{"compound": "Cl-covered Ge(001)-2×1", "system": "reaction SiH4(g) + Cl* → SiH3* + HCl(g) (exchange with a surface group; the two bonds swap partners) at a surface Sn atom next to Ge, 2.56 nm² cell", "method": "rev-vdW-DF2//r²SCAN+rVV10", "remark": "not checked against measurements", "adsorption energy before reaction (negative if bound) [eV]": -0.15, "reaction energy (from the separated reactants to the separated products) [eV]": 0.19, "reaction energy (from the separated reactants to the adsorbed products, before desorption) [eV]": 0.12, "desorption energy of the gaseous product [eV]": 0.07}
{"compound": "hexagonal Ti2AlC", "space_group": "P6_3/mmc", "system": "vacancy-mediated iron diffusion, on the Al sublattice, in a pair with one Al vacancy", "method": "optB86b-vdW on r²SCAN geometries", "remark": "not checked against measurements; activation energies built on it missed their lab check", "migration barrier (within the (001) plane) [eV]": 0.82, "top of the highest hop in which the guest moves (above the lowest guest-vacancy pair) [eV]": 0.39}